Compound & Space group & Theory & Volume scaling exponent of the magnetic moment & Bulk modulus of elasticity [GPa] \\
\hline
Mn-Fe compound MnFe7 & Im-3m & r2SCAN & 0.42 & 174 \\
Sc-Zr-Co compound ScZr3Co4 & Pmmm & r2SCAN & 1.53 & 128 \\
MnP4O11 & P21/c & r2SCAN+U & 0.00 & 33.0 \\
GdCoGe (gadolinium cobalt germanide) & Pnma & r2SCAN & 0.46 & 77.8 \\